- O diffusion along the Σ = 9 (221)[11̄0] symmetric tilt boundary in body-centered cubic Mo: r2SCAN meta-GGA (remark: this method missed its lab check) E(substitutional O) − E(most stable O state there) 0.38 eV, E(O_i) − E(most stable O state there) 0.00 eV